According to BEEF-vdW, In2Ni2Mg3 in R-3m, rhombohedral has a near-Fermi-level density of states (DOS, window half-width ≈ 0.2 eV) of 0.344 states/eV per atom.
According to SG4, Ca2Au5Al2 in P4/mmm (+1% biaxial strain in the (100) plane) (remark: doubtful) has a near-Fermi-level density of states (DOS, window half-width ≈ 0.2 eV) of 0.405 states/eV per atom.